[DFT-PBEsol] V4SiSe8 (space group F-43m, #216), (001) face, 5.0 Å film: work function = 4.72 eV
[optPBE-vdW] Sc3Rh4Ga (space group R-3m, #166), neutral Ga vacancy, 32-atom cell, from the pure elements (remark: doubtful: it includes the strain energy of another functional's geometry): formation energy = 2.56 eV